Computed values

Calculations on Sr3BiAs (P21/c) with r²SCAN+rVV10 yield a mh* along b of 0.69 m0, an effective hole mass along a direction tilted 3° from the normal to the a–b plane of 2.4 m0 and a hole effective mass at 3 degrees from the crystallographic a direction of 4.8 m0.
Calculations on C10H9ClN2O4 (P21) with r²SCAN+rVV10 yield a mh* along b of 2.5 m0.